DFT results

According to DFT (r2SCAN), an O atom (bonded to 1 In, 1 Ga and 1 Zn; 2.63 Å from the defect) at an O vacancy holding one H (charge -1; as H on metal; the missing O was bonded to 2 Ga and 1 Zn; nearest metals In at 2.0 Å, In at 2.1 Å, In at 2.4 Å, Ga at 2.8 Å and Ga at 3.5 Å) in amorphous InGaZnO4 (remark: such values missed their lab check; a learned potential made the glass; it may ionize in a larger cell; metals trap two of the electrons, and in HSE06 such forms are almost never as stable as charge +1) has a ¹⁷O quadrupole coupling constant (C_Q) of 5.73 MHz and a quadrupolar asymmetry parameter η_Q of 0.13.